Simulation summary

Task: estimate the PBE+D3(BJ) result for tetragonal lutetium oxyiodide (space group P4/nmm) ((001) biaxial strain, ε∥ = +2%, ε⊥ = 0).
Answer: computed direct band gap 3.392 eV